Calculated properties

Calculations on Li₂HfWO₆ in R3 with GGA-PBE yield a hole eff. mass (directional harmonic avg.) of 2.304 m0, a Voigt–Reuss–Hill shear modulus of 82.80 GPa, a Hill Young's modulus E_H of 201.9 GPa, an elastic stiffness coefficient c11 of 215.8 GPa and an elastic stiffness coefficient c12 of 47.68 GPa.
With GGA-PBEsol, we obtain for Nb₂S₅ in Pmmn (remark: doubtful) a hole eff. mass (directional harmonic avg.) of 2.225 m0.
With GGA-PBE, we obtain for Mn₂BiCl in P-6m2 (remark: doubtful: the gap is so narrow that the bands may be inverted) a hole eff. mass (directional harmonic avg.) of 0.483 m0.
With r2SCAN+rVV10, we obtain for ordered Mo₀.₂₅W₀.₇₅S₂ in Imm2 a hole eff. mass (directional harmonic avg.) of 0.693 m0.
Calculations on In₂GaAlO₆ in P-6m2 with GGA-PBEsol yield a hole eff. mass (directional harmonic avg.) of 1.792 m0.
With LDA, we obtain for ordered Mg₀.₈Cd₀.₂O in Immm a hole eff. mass (directional harmonic avg.) of 1.700 m0.
With GGA-PBEsol, we obtain for M'-type yttrium orthotantalate a hole eff. mass (directional harmonic avg.) of 1.855 m0.
With mBJ, we obtain for PbWO₅ in Pm (in the unit cell of HfWO₅) (remark: doubtful) a hole eff. mass (directional harmonic avg.) of 2.391 m0.
Calculations on GaY₂BN₄ in P3m1 with SCAN yield a hole eff. mass (directional harmonic avg.) of 1.830 m0.
With GGA-PBEsol, we obtain for CuGaW2O8 in C2/c (+1% biaxial strain in the (100) plane) a hole eff. mass (directional harmonic avg.) of 2.043 m0, a strain energy of 1.623 meV atom⁻¹ and an average in-plane normal stress (+ tensile, − compressive) of 2.684 GPa.
Calculations on In₂GeSiO₇ in Cm (biaxially strained by -0.75% in the (001) plane) with GGA-PBEsol yield a hole eff. mass (directional harmonic avg.) of 2.041 m0, a strain energy of 0.762 meV atom⁻¹ and an average in-plane normal stress (+ tensile, − compressive) of -1.163 GPa.
Calculations on GeBi2Te4 in R-3m with LDA yield a hole eff. mass (directional harmonic avg.) of 0.108 m0, a Voigt–Reuss–Hill shear modulus of 27.41 GPa, a Hill Young's modulus E_H of 67.24 GPa, an elastic stiffness coefficient c11 of 87.76 GPa and an elastic stiffness coefficient c12 of 19.66 GPa.
With GGA-PBE, we obtain for Hf₂ZrGeO₈ in Pmm2 a hole eff. mass (directional harmonic avg.) of 1.391 m0.
Calculations on ordered Ga₀.₅Al₁.₅O₃ in R3 (in the unit cell of ScAl₃O₆) with GGA-PBEsol yield a hole eff. mass (directional harmonic avg.) of 1.819 m0.
Calculations on AlBNAs in P-6m2 (biaxially strained by +0.5% in the (0001) plane) with LDA yield a hole eff. mass (directional harmonic avg.) of 0.217 m0, a strain energy of 1.266 meV atom⁻¹ and an average in-plane normal stress (+ tensile, − compressive) of 2.734 GPa.
Calculations on lead nickel tungstate in I4/m with r²SCAN (remark: doubtful) yield a hole eff. mass (directional harmonic avg.) of 1.697 m0.
With LDA, we obtain for scheelite-type zirconium(IV) silicate (remark: doubtful) a hole eff. mass (directional harmonic avg.) of 1.496 m0.
Calculations on Pb2BiTaO6 in Pmm2 with GGA-PBE (remark: doubtful) yield a hole eff. mass (directional harmonic avg.) of 1.257 m0.
Calculations on AuAlTi₂O₆ in Pmm2 (under 5 GPa pressure) with GGA-PBE (remark: doubtful) yield a hole eff. mass (directional harmonic avg.) of 3.426 m0.
With GGA-PBE, we obtain for Sn₂GeSiO₈ in Cmmm a hole eff. mass (directional harmonic avg.) of 1.505 m0.
With GGA-PBE, we obtain for PbZrO3 in Amm2 a hole eff. mass (directional harmonic avg.) of 0.623 m0.
With GGA-PBEsol, we obtain for KCoO2 in Cmme (+1% biaxial strain in the (110) plane) (remark: doubtful) a hole eff. mass (directional harmonic avg.) of 1.041 m0.
Calculations on an atomically thin sheet of Hf₂PtS₅Se with GGA-PBE yield a hole eff. mass (directional harmonic avg.) of 0.321 m0.
Calculations on RbLaS2 in R-3m with GGA-PBE yield a hole eff. mass (directional harmonic avg.) of 0.778 m0.
Calculations on Mg₃Ti₂O₇ in Cmc2₁ with PW91 yield a hole eff. mass (directional harmonic avg.) of 1.025 m0.
Calculations on lutetium scandium oxide in P3m1 with LAK yield a hole eff. mass (directional harmonic avg.) of 0.900 m0.
Calculations on Zn₃InGaO₆ in R3m (biaxially strained by +2.4% in the (0001) plane) with GGA-PBEsol (remark: doubtful: the differences between the cells may be largely numerical noise or rounding) yield a hole eff. mass (directional harmonic avg.) of 0.927 m0.
Calculations on SnPbO₃ in Amm2 (under biaxial strain of -3.6% in the (001) plane, other dimensions fixed) with GGA-PBEsol yield a hole eff. mass (directional harmonic avg.) of 0.695 m0, a strain energy of 43.59 meV atom⁻¹ and an average in-plane normal stress (+ tensile, − compressive) of -14.91 GPa.
Calculations on MgZnPI in P3m1 (under 4 GPa pressure) with GGA-PBE yield a hole eff. mass (directional harmonic avg.) of 0.554 m0.
Calculations on Al₆PAs₅ in P3m1 with PBEsol+D3(BJ) yield a hole eff. mass (directional harmonic avg.) of 0.256 m0.
With RPBE, we obtain for thenardite (Na2SO4) in Fddd (remark: doubtful) a hole eff. mass (directional harmonic avg.) of 4.308 m0.
With r2SCAN+D3(BJ), we obtain for ordered AlSe₀.₇₅S₀.₂₅ in P3m1 a hole eff. mass (directional harmonic avg.) of 0.548 m0.